Calculated properties

At the DFT (r2SCAN) level, Cu (copper) shows a bulk modulus of 164 GPa. In the lab, it shows a bulk modulus of 137.8 GPa.
At the DFT (r2SCAN) level, Ga27As26Se (F-43m) shows a bulk modulus of 67 GPa.
At the DFT (r2SCAN) level, AuScGe (P6₃mc) shows a bulk modulus of 112 GPa.
At the r2SCAN+rVV10 level, Pa3Al (I4/mmm) shows a bulk modulus of 102 GPa.